DFT results

- C18H18Cl2N2 (No. 14): r²SCAN+rVV10 absolute value of eQV_zz/h at the chlorine nucleus 67.1 MHz, highest Cl NQR frequency 33.6 MHz
- GaIn4Ag (No. 140): DFT (r2SCAN) DOS at EF 0.37 per eV per atom
- C10H10Cl6N2O2U (No. 2): r²SCAN+rVV10 occupation n_5f per U atom 2.7, occupied U 5f band centre relative to the VBM -1.45 eV, occupation n_2p per C atom 2.7, occupied C 2p band centre relative to the VBM -4.90 eV, occupation n_2p per O atom 4.4, occupied O 2p band centre relative to the VBM -2.34 eV
- Al8Zr3Sc (No. 160): DFT (r2SCAN) magnetic moment per atom 0.03 μB per atom